Simulation summary

MACE-MPA-0 (machine-learned potential) predicts that tetrataenite (FeNi) (remark: doubtful: the cell and its end members may not have kept one structure) has a mixing energy relative to Ni and Fe in the Fm$\bar{3}$m structure of -110.2 meV per atom.